Relaxed structures from a DFT study of Hf on Si's site next to N on O's site in SiO2 (P3221)

They can include metastable forms, forms that only their symmetry keeps from distorting, and reference structures, such as a clean host or a free molecule. Many lattices were held, and may come from another functional. Learned potentials proposed many of the starting structures, and made any amorphous part.

A supercell with the defect (1 Hf, 1 N, 95 O and 47 Si atoms, charge +2, net moment 1 μB), relaxed in HSE06:
144
Lattice="-12.2981 4.2602 0 -2.4596 -12.7805 0 7.3788 4.2602 10.8321" pbc="T T T"
Si -10.97 -2.167 0
Si -1.115 -2.047 0.034
Si -8.451 -6.381 0.075
Si -3.719 -6.185 0.076
O -2.184 -6.023 0.542
O -4.87 -9.928 0.593
O -6.953 -6.271 0.626
O -9.523 -2.017 0.633
O -4.631 -1.749 0.576
O -7.102 2.577 0.608
O -2.403 -10.367 0.663
O -11.714 -5.915 0.703
O -12.023 2.567 0.763
O -12.096 -2.61 1.05
O -2.191 -2.528 1.131
O -9.539 1.804 1.066
O -4.707 1.78 1.14
O -7.043 -2.537 1.185
O -9.378 -6.778 1.324
O -4.539 -6.75 1.34
Si -3.83 -10.501 1.643
Si -1.207 -6.472 1.751
Si -8.496 -2.36 1.845
Si -3.639 -2.222 1.756
Si -10.937 2.015 1.821
Si -6.154 2.048 1.799
Si -10.854 -6.553 1.934
Si -6.039 -6.587 1.926
O -1.74 0.813 2.175
O -1.721 -7.827 2.432
O -11.405 0.584 2.403
O -6.689 0.674 2.439
O -11.425 -7.942 2.503
O -4.192 -3.552 2.473
O -8.989 -3.717 2.551
O -6.506 -7.933 2.679
O -1.075 -5.314 2.845
O -3.515 -1.033 2.844
O -3.533 -9.614 2.917
O -8.487 -1.171 2.93
O -6.071 -5.349 2.956
O 1.512 -1.206 3.045
O -6.061 3.169 2.952
O -10.866 -5.468 3.117
Si -2.571 0.128 3.421
Si -0.11 -4.224 3.541
Si -2.6 -8.491 3.604
Si -5.1 -4.241 3.611
Si -7.569 -0.023 3.593
Si -7.595 -8.541 3.716
Si -9.965 -4.276 3.714
Si -9.849 4.19 3.7
O -1.001 -3.019 4.131
O -10.957 -3.119 4.238
O -3.518 1.176 4.206
O -8.522 -7.355 4.294
O -3.613 -7.44 4.26
O -8.531 1.048 4.309
O 1.49 1.071 4.311
O -6.024 -3.151 4.351
O -1.509 -0.468 4.48
O -1.625 -9.171 4.683
O -4.123 -4.902 4.712
O 0.721 -4.886 4.747
O -6.579 -0.629 4.722
O -9.073 -4.843 4.929
O -8.907 3.55 4.869
O -4.408 3.505 4.966
Si -1.059 -1.828 5.209
Si -3.632 -6.279 5.379
Si 1.257 -6.255 5.392
Si -6.111 -1.984 5.444
Si 1.333 2.25 5.396
Si -8.561 -6.267 5.489
Si -8.583 2.102 5.523
Si -3.74 2.136 5.487
O -2.133 -6.108 5.926
O -9.569 -1.754 6.001
O 0.331 -1.575 5.971
O -7.082 -6.052 6.077
O 2.745 2.507 6.117
O -4.679 -1.716 6.161
O -2.311 2.462 6.15
O -2.112 -2.251 6.366
O -7.201 2.024 6.369
O 0.236 1.811 6.497
O -4.601 -6.742 6.578
O 0.303 -6.734 6.602
O 2.618 -2.593 6.613
O -7.123 -2.395 6.63
O -4.677 1.438 6.653
O -7.088 5.98 6.65
Si -3.517 -2.312 7.084
Si -1.198 -6.555 7.158
Si -6.051 -6.491 7.227
Si -8.618 -2.25 7.191
Si 1.177 -2.202 7.196
Si -1.174 2.054 7.206
Si 3.742 1.977 7.267
Si -6.055 1.755 7.442
O -3.836 -3.776 7.66
O -1.669 -7.941 7.832
O 0.488 -3.538 7.764
O 3.21 -7.878 7.876
O -1.605 0.638 7.895
O 3.216 0.594 7.912
O -4.086 4.922 7.918
O -1.296 -5.392 8.273
O -5.952 -5.281 8.303
O 3.644 -5.337 8.334
O -3.412 -1.256 8.422
O 1.292 -1.125 8.393
O -5.912 3.037 8.391
O -1.113 3.141 8.384
O 3.813 3.102 8.419
O -6.425 0.437 8.521
Si -4.891 -4.202 8.839
Si -0.365 -4.261 8.919
Si 2.323 -8.562 9.043
Si -2.372 -0.103 9.045
Si 2.219 0.023 9.044
Si -4.969 4.186 9.034
Si -0.165 4.289 9.013
Si 4.414 -4.31 9.247
O -5.561 -2.773 9.234
O 1.277 1.193 9.622
O -1.082 5.478 9.591
O -1.264 -3.174 9.703
O 3.591 -3.046 9.714
O 1.423 -7.44 9.759
O -3.598 0.757 9.783
O -5.863 5.252 9.822
Hf -5.034 -1.065 9.9
O 0.604 -4.941 9.996
O -3.955 3.419 10.037
O -4.117 -4.793 10.117
O 5.786 3.552 10.111
O -1.495 -0.695 10.231
O 0.707 3.672 10.223
O 3.086 -0.571 10.281
N 5.23 -5.188 10.585
Si 1.138 -6.23 10.765
Si 1.27 2.283 10.818
Si -1.158 6.591 10.758
